{"formula": "orthorhombic KNaS (potassium sodium sulfide)", "sg": "Pnma", "xc": "DFT (PBEsol)", "lowest optical phonon at the zone centre (negative if imaginary) [cm⁻¹]": 79.21, "mean electronic relative permittivity": 3.688, "long-wavelength refractive index (mean over directions)": 1.920}
{"formula": "trigonal Ge₂SbAsTe₅", "sg": "P3m1", "xc": "rev-vdW-DF2", "lattice constant a [Å]": 4.213, "lattice constant c [Å]": 16.89, "density [g/cm³]": 6.268, "mean distance to the nearest neighbour [Å]": 2.957, "shortest distance from Ge to its first shell of neighbours [Å]": 2.962, "longest distance from Ge to its first shell of neighbours [Å]": 3.011}
{"formula": "Sr3VMnO8", "sg": "R3m", "case": "+3% biaxial strain in the (0001) plane", "xc": "PET-OMat-S (machine-learned potential)", "energy relative to the unstrained cell [meV/atom]": 9.047, "mean in-plane stress, positive in tension [GPa]": 3.198}
{"formula": "fluorite-type NiSi₂", "case": "uniaxial strain ∥ [001]: +1.5%", "xc": "DFT (PBEsol)", "lowest optical phonon at the zone centre (negative if imaginary) [cm⁻¹]": 307.8}
{"formula": "Cs2SnI6", "sg": "Fm-3m", "case": "-1.5% biaxial strain in the (001) plane", "xc": "DFT (PBEsol)", "energy relative to the unstrained cell [meV/atom]": 0.754, "mean in-plane stress, positive in tension [GPa]": -0.238}
{"formula": "Sr2AgAuP2", "sg": "P-6m2", "xc": "DFT-LDA", "remark": "doubtful", "density of states within about 0.2 eV of the Fermi level [states/eV per atom]": 0.043}
{"formula": "rhombohedral NiPt intermetallic", "sg": "R3̄m", "case": "spin-unpolarized", "xc": "DFT (PBE)", "volume [Å³/atom]": 13}
{"formula": "orthorhombic AgCuN (silver copper nitride)", "sg": "Cmce", "xc": "DFT (PBEsol)", "formation energy [eV/atom]": 0.6}